COS adsorbed on Ru(0001), with a quarter layer of O in hcp hollows (2×2) (coverage 0.99 per nm², intact) was studied in vdW-DF2 (remark: partly dissociated, with a bond stretched by over 18%; at best metastable, as a reacted form is lower in r2SCAN+rVV10), where its shortest C(adsorbate)-Ru(surface) bond length equals 2.07 Å.